{"formula": "calcium palladium telluride (Ca2Pd2Te)", "sg": "R-3m", "xc": "r²SCAN", "density [g/cm³]": 5.45, "energy above competing phases [meV/atom]": 166, "cohesive energy [eV/atom]": 3.96}
{"formula": "thallium tin sulfide (Tl4SnS3)", "sg": "P4/ncc", "xc": "r2SCAN+rVV10", "density [g/cm³]": 7.89, "energy above competing phases [meV/atom]": 28, "cohesive energy [eV/atom]": 3.18, "measured": "density 7.85 g/cm³ (directly measured density)"}
{"formula": "titanium nickel antimonide (TiNi3Sb4)", "sg": "P-3m1", "xc": "r2SCAN+rVV10", "density [g/cm³]": 8.19, "cohesive energy [eV/atom]": 4.20, "states at Fermi level [per eV per atom]": 0.531}
{"formula": "Be6SiP2S", "sg": "P-4m2", "xc": "r2SCAN+rVV10", "density [g/cm³]": 2.23, "energy above competing phases [meV/atom]": 119, "cohesive energy [eV/atom]": 4.14}
{"formula": "platinum titanium oxide (PtTi2O6)", "sg": "Cmmm", "xc": "r²SCAN", "density [g/cm³]": 6.75, "energy above competing phases [meV/atom]": 17, "cohesive energy [eV/atom]": 5.97}
{"formula": "yttrium gold indium selenide (YAu2InSe5)", "sg": "P-1", "xc": "r2SCAN+rVV10", "density [g/cm³]": 6.62, "energy above competing phases [meV/atom]": 45, "cohesive energy [eV/atom]": 3.92, "states at Fermi level [per eV per atom]": 0.06}
{"formula": "KMnGa3", "sg": "Pm-3m", "xc": "r²SCAN", "density [g/cm³]": 4.76, "energy above competing phases [meV/atom]": 180, "cohesive energy [eV/atom]": 2.57, "states at Fermi level [per eV per atom]": 0.19}
{"formula": "Ca4Y2Mn3Al9 intermetallic", "sg": "P-3m1", "xc": "r²SCAN", "density [g/cm³]": 3.29, "energy above competing phases [meV/atom]": 46, "cohesive energy [eV/atom]": 3.59, "states at Fermi level [per eV per atom]": 0.53}
{"formula": "Mn3CoP3", "sg": "Cmc21", "xc": "r2SCAN+rVV10", "density [g/cm³]": 5.70, "energy above competing phases [meV/atom]": 150, "cohesive energy [eV/atom]": 4.19, "states at Fermi level [per eV per atom]": 0.29}
{"formula": "titanium selenide (Ti2Se3)", "sg": "R-3", "xc": "r²SCAN", "density [g/cm³]": 4.93, "cohesive energy [eV/atom]": 4.66}
{"formula": "MgNiAl5 intermetallic", "sg": "Pmma", "xc": "r²SCAN", "density [g/cm³]": 3.19, "energy above competing phases [meV/atom]": 17, "cohesive energy [eV/atom]": 3.70, "states at Fermi level [per eV per atom]": 0.30}
{"formula": "LiMnOs3 intermetallic", "sg": "P-1", "xc": "r²SCAN", "density [g/cm³]": 14.48, "energy above competing phases [meV/atom]": 66, "cohesive energy [eV/atom]": 5.81, "states at Fermi level [per eV per atom]": 0.55}
{"formula": "Ti4Co3Pd9", "sg": "P-3m1", "xc": "r²SCAN", "density [g/cm³]": 9.75, "energy above competing phases [meV/atom]": 50, "cohesive energy [eV/atom]": 4.86, "states at Fermi level [per eV per atom]": 0.46}
{"formula": "CmFe3Si2", "sg": "P6/mmm", "xc": "r²SCAN", "density [g/cm³]": 8.92, "energy above competing phases [meV/atom]": 79, "cohesive energy [eV/atom]": 4.88, "states at Fermi level [per eV per atom]": 0.28}
{"formula": "Zr2Bi intermetallic", "sg": "I4/mmm", "xc": "r²SCAN", "density [g/cm³]": 9.08, "cohesive energy [eV/atom]": 4.97, "states at Fermi level [per eV per atom]": 0.644}
{"formula": "beryllium fluoride", "sg": "I-42d", "xc": "r²SCAN", "density [g/cm³]": 2.08, "energy above competing phases [meV/atom]": 7, "cohesive energy [eV/atom]": 5.35, "measured": "BeF2 (amorphous, vitreous): density 2 g/cm³; BeF2 (phase not stated): cohesive energy 359.4 kcal/mol (experimental atomization energy per formula unit)"}
{"formula": "silver tantalum selenide (Ag2Ta2Se5)", "sg": "P21/m", "xc": "r2SCAN+rVV10", "density [g/cm³]": 8.11, "energy above competing phases [meV/atom]": 91, "cohesive energy [eV/atom]": 4.63, "states at Fermi level [per eV per atom]": 0.32}
{"formula": "iron cobalt boride (Fe11CoB24)", "sg": "Cmc21", "xc": "r²SCAN", "density [g/cm³]": 6.07, "energy above competing phases [meV/atom]": 52, "cohesive energy [eV/atom]": 5.81, "states at Fermi level [per eV per atom]": 0.18}
{"formula": "LiBe2H3(BH4)2", "sg": "I-4", "xc": "r²SCAN", "density [g/cm³]": 0.67, "energy above competing phases [meV/atom]": 39, "cohesive energy [eV/atom]": 3.12}
{"formula": "Mg2CdBi2 intermetallic", "sg": "P-4m2", "xc": "r²SCAN", "density [g/cm³]": 6.05, "energy above competing phases [meV/atom]": 60, "cohesive energy [eV/atom]": 1.97, "states at Fermi level [per eV per atom]": 0.07}
{"formula": "magnesium osmium oxide (Mg2Os2O7)", "sg": "I4122", "xc": "r²SCAN", "density [g/cm³]": 7.20, "energy above competing phases [meV/atom]": 132, "cohesive energy [eV/atom]": 5.30}
{"formula": "Ni2SnTe3", "sg": "Pc", "xc": "r2SCAN+rVV10", "density [g/cm³]": 8.14, "cohesive energy [eV/atom]": 3.67, "states at Fermi level [per eV per atom]": 0.522}
{"formula": "BaSnMoO6", "sg": "C2/m", "xc": "r²SCAN", "density [g/cm³]": 4.13, "energy above competing phases [meV/atom]": 231, "cohesive energy [eV/atom]": 5.34}
{"formula": "Sc16IrZnGa6Al8", "sg": "Fm-3m", "xc": "GGA-PBEsol", "density [g/cm³]": 4.58, "energy above competing phases [meV/atom]": 44, "states at Fermi level [per eV per atom]": 0.44}
{"formula": "MgGa2GeN4", "sg": "Pc", "xc": "r²SCAN", "density [g/cm³]": 5.26, "energy above competing phases [meV/atom]": 7, "cohesive energy [eV/atom]": 4.49}
{"formula": "calcium zinc cobalt oxide (Ca3ZnCoO6)", "sg": "C2/c", "xc": "r2SCAN+U", "density [g/cm³]": 4.41, "energy above competing phases [meV/atom]": 68}
{"formula": "SrZrSi", "sg": "Pmmn", "xc": "r²SCAN", "density [g/cm³]": 4.02, "energy above competing phases [meV/atom]": 53, "cohesive energy [eV/atom]": 4.67, "states at Fermi level [per eV per atom]": 0.23}
{"formula": "scandium indium nitride (Sc2In2N3)", "sg": "P-3m1", "xc": "r²SCAN", "density [g/cm³]": 5.20, "energy above competing phases [meV/atom]": 54, "cohesive energy [eV/atom]": 5.11, "states at Fermi level [per eV per atom]": 0.13}
{"formula": "YPt4In", "sg": "Cmmm", "xc": "r²SCAN", "density [g/cm³]": 14.44, "energy above competing phases [meV/atom]": 91, "cohesive energy [eV/atom]": 5.70, "states at Fermi level [per eV per atom]": 0.36}
{"formula": "calcium molybdenum oxide (CaMo2O4)", "sg": "Fd-3m", "xc": "r2SCAN+U", "density [g/cm³]": 5.15, "energy above competing phases [meV/atom]": 34}
{"formula": "gold tin germanide (AuSn5Ge)", "sg": "R3m", "xc": "r²SCAN", "density [g/cm³]": 6.72, "energy above competing phases [meV/atom]": 92, "cohesive energy [eV/atom]": 3.32, "states at Fermi level [per eV per atom]": 0.39}
{"formula": "Hf2PNS", "sg": "R-3m", "xc": "r2SCAN+rVV10", "density [g/cm³]": 8.24, "energy above competing phases [meV/atom]": 60, "cohesive energy [eV/atom]": 6.66, "states at Fermi level [per eV per atom]": 0.03}